Simulation summary

According to PET-OMat-S (machine-learned potential), YLi4Ag (space group F-43m) has a formation enthalpy of -0.01 eV atom⁻¹.
According to HISS, ZrTa2C (space group No. 65) (remark: doubtful: the cell is unstable against strain in DFT) has a bulk elastic modulus of 196 GPa.
According to r2SCAN+rVV10, Cd4Zn3S5Te2 (space group R3m) (+1% biaxial strain in the (0001) plane) has an E_strained − E_unstrained of 1.451 meV per atom and a mean in-plane stress (negative in compression) of 0.934 GPa.
According to DFT-HSE06, TaVN2 (space group No. 31) has a calculated band gap Eg of 0.00 eV.
At the DFT-PBEsol level, Ag2PbSnCl6 (space group No. 146) shows a lowest optical phonon frequency at Γ (imaginary shown as negative) of 36.61 cm^-1, a mean high-frequency relative permittivity of 4.698, a n_avg (long-wavelength limit, mean over directions) of 2.167 and an extraordinary minus ordinary refractive index of -0.057.
According to DFT-HSE06, Hg2SeTe (space group Pmc21) (on the lattice of Cd2SeTe) has a calculated band gap Eg of 0.00 eV.
At the DFT-HSE06 level, SnSi5 (space group No. 36) shows a calculated band gap Eg of 0.82 eV.
At the DFT-r2SCAN level, Ga3AlP2As2 (space group P3m1) (+0.8% uniaxial strain along [1-100]) shows a unit cell dimension a of 3.944 angstrom, a c lattice constant of 12.91 angstrom, a density of 4.298 g cm⁻³, a mean nearest-neighbor separation of 2.392 angstrom, a minimum first-shell distance around Al of 2.390 angstrom and a longest center-to-vertex distance in the Al coordination polyhedron of 2.465 angstrom.
At the MACE-MPA-0 (machine-learned potential) level, BaIrCoB2 (space group No. 119) shows a volume of 17.3 Å3/atom.
At the MACE-MPA-0 (machine-learned potential) level, Ba4PtP (space group No. 10) (+1% (010) biaxial strain, out-of-plane dimension fixed) shows a lowest optical phonon frequency at Γ (imaginary shown as negative) of 43.83 cm^-1.
According to PET-OMat-S (machine-learned potential), LaGaAl (space group No. 187) has a formation enthalpy of -0.60 eV atom⁻¹.
At the DFT-r2SCAN level, GaAl2PSb2 (space group P3m1) shows a volume of 26.4 Å3/atom.
According to HISS, PbRuTeO6 (space group No. 149) (+1% biaxial strain parallel to (0001)) has a net magnetic moment μ of 0.22 Bohr magnetons per atom.
At the DFT-r2SCAN level, ordered MgS0.6Te0.4 (space group No. 44) shows a density of 2.956 g cm⁻³, a mean nearest-neighbor separation of 2.518 angstrom, a unit cell dimension a of 4.230 angstrom, a cell parameter along the b axis of 21.49 angstrom, a c lattice constant of 5.845 angstrom and an average distance from S to its 4 nearest neighbors of 2.484 angstrom.
According to SevenNet-l3i5 (machine-learned potential), Sr2Pd3Ge (space group No. 166) has a lowest optical phonon frequency at Γ (imaginary shown as negative) of 58.94 cm^-1.
At the DFT (LDA) level, LiInTe2 (space group No. 164) (pressurized to 2 GPa) shows a volume of 24.1 Å3/atom.
According to r2SCAN-L, Al4PBiSb2 (space group No. 115) has a harmonic average of the effective mass of holes over crystal directions of 0.186 mₑ.
According to GFN1-xTB (tight binding), In3BP4 (space group Pmm2) (remark: without LO-TO splitting) has a top zone-centre optical mode of 612 cm^-1.
At the HSE12s level, ordered Mg0.5Zn0.5SiN2 (space group No. 82) shows a calculated band gap Eg of 4.71 eV.
According to DFT-r2SCAN, Ta2WB6 (space group No. 166) has a density of 12.49 g cm⁻³, a mean nearest-neighbor separation of 1.955 angstrom, a unit cell dimension a of 5.291 angstrom, a c lattice constant of 10.05 angstrom, an average distance from Ta to its 12 nearest neighbors of 2.436 angstrom and an average distance from W to its 12 nearest neighbors of 2.426 angstrom.
According to MACE-MPA-0 (machine-learned potential), HfPtAg2 (space group No. 139) has a lowest optical phonon frequency at Γ (imaginary shown as negative) of 96.94 cm^-1.
According to DFT-HSE06, Cu2AlS3 (space group No. 8) has a volume of 18.4 Å3/atom.
At the vdW-DF2 level, VTiSiC3 (space group P3m1) shows a calculated band gap Eg of 0.00 eV.
According to DFT-HSE06, Ni4BC (space group No. 123) (fixed Ag4BC cell) has a lowest optical phonon frequency at Γ (imaginary shown as negative) of -336.0 cm^-1.
At the DFT-PBEsol level, LuTi2Al3Ga (space group No. 42) shows a formation enthalpy of -0.46 eV atom⁻¹.
At the MACE-MPA-0+D3(BJ) (machine-learned potential) level, NaAlHfPbO6 (space group No. 146) shows a volume of 12.0 Å3/atom.
At the LAK level, YScIn2N4 (space group No. 25) shows an electron effective mass m* of 0.27 mₑ.
According to WC, Mo2GeSi3 (space group Amm2) has an average DOS within approximately ±0.2 eV of the Fermi level of 0.100 states/eV per atom.
At the MS-B86bl level, Co5Si (space group No. 65) shows an average DOS within approximately ±0.2 eV of the Fermi level of 0.724 states/eV per atom, a near-EF spin polarization of -56.56 % and a highest spin moment of any atom of 1.607 Bohr magnetons.
According to r2SCAN+D3(BJ), SrBi2O4 (space group No. 12) (uniaxial strain ∥ [001]: -2%) has a lowest optical phonon frequency at Γ (imaginary shown as negative) of 36.06 cm^-1.
According to DFT (LDA), MgRuIrGe (space group No. 216) has a formation enthalpy of -0.31 eV atom⁻¹.
At the PET-MAD-S 1.6 (machine-learned potential) level, HfAu4Ga (space group Cmmm) shows a volume of 17.7 Å3/atom.